DFT results

Crystal	Symmetry	Case	Theory	Remark	Result
Nd2PtSi3	Fmmm	-	DFT-PBEsol	-	E_f -1.04 eV atom⁻¹
cubic NaI (100) contacted by orthorhombic PdSi (011)	-	-	r2SCAN+rVV10 with HSE06 band edges	this method failed a lab check: a barrier's change between two metals on one substrate	Φ_Bn 2.10 eV; Φ_Bp 2.37 eV
P21/c HfO2(11-1) on I4/mmm Ca4Sb2O(001)	-	-	r2SCAN+rVV10	-	W_sep 0.737 J/m^2; minimum distance across the interface d_min 2.29 Å; interface dipole (ID) -0.340 eV
cubic LiH (100)/cubic GaN (100) junction	-	-	r2SCAN+rVV10 with HSE06 band edges	-	valence band lineup (film measured from the substrate) -1.41 eV; conduction band lineup (film measured from the substrate) -0.455 eV
ZrCuSiAs-type SmMnAsO	-	-	DFT-r2SCAN	-	strain ε of the best symmetry-retaining coincidence lattice with Fe(001) 0.7 %; MCIA on the iron (001) substrate for mismatch up to 2% 16 Å²; misfit strain for the best simple symmetry-preserving match to Fe(001) 0.7 %; strain ε at the optimal simple lattice match with Fe(001) 0.7 %
trirutile Al2TeO6	-	-	DFT-r2SCAN	-	theoretical bandgap energy 3.06 eV
Cd0.8125Zn0.1875Te–MgTe heterointerface on a (001) Zn0.125Cd0.875Te substrate	-	-	HSE06 + spin-orbit coupling	-	conduction band lineup (second layer measured from the first layer) 0.957 eV; valence band lineup (first layer measured from the second layer) 0.701 eV; theoretical bandgap of the first layer 1.33 eV; theoretical bandgap of the second layer 2.99 eV
hexagonal WC	-	species: O2, start: crystal	DFT-r2SCAN	-	energy liberated on incorporation of O2 6.03 eV per molecule; O2 mass uptake (step 1) 22.2 %
CaWO4 (001)–Ni (001) interface	-	-	r2SCAN+rVV10 with HSE06 band edges	-	Φ_Bn 1.42 eV
Sc6Ga2C	Fm-3m	partner: GaN(10-10)	DFT-r2SCAN	-	adhesion energy per unit area on GaN(10−10) from r2SCAN DFT 2.63 J/m^2; r2SCAN wetting ratio W_a/W_c on GaN(10−10) substrates 1.07; γ_int with GaN(10−10) (r²SCAN) 0.47 J/m^2
MgPd	P4/mmm	-	DFT-r2SCAN	-	net spin moment 0.00 μB per atom
hexagonal InN (10-10)/cubic Cu2O (111) junction	-	-	r2SCAN+rVV10 with HSE06 band edges	-	valence band lineup (film measured from the substrate) -0.358 eV; conduction band lineup (film measured from the substrate) -1.63 eV
Fm-3m CaTe(100) on I4/mcm KInTe2(211)	-	-	r2SCAN+rVV10	-	W_sep 0.343 J/m^2; minimum distance across the interface d_min 2.97 Å; interface dipole (ID) -0.0833 eV
Ge–Ge0.375Si0.625 heterointerface on a (001) Si substrate	-	-	HSE06 + spin-orbit coupling	-	conduction band lineup (second layer measured from the first layer) -0.268 eV; valence band lineup (first layer measured from the second layer) 0.670 eV; theoretical bandgap of the first layer 0.455 eV; theoretical bandgap of the second layer 0.856 eV
cubic BaF2 (111)/hexagonal WS2 (0001) junction	-	-	r2SCAN+rVV10 with HSE06 band edges	-	valence band lineup (film measured from the substrate) -3.95 eV; conduction band lineup (film measured from the substrate) 3.38 eV
monoclinic Ta2O5 (100) with a tetragonal SnO2 (100) overlayer, coincidence cell 3	-	-	r2SCAN+rVV10	-	W_sep 1.69 J/m^2; minimum distance across the interface d_min 1.93 Å; interface dipole (ID) -0.153 eV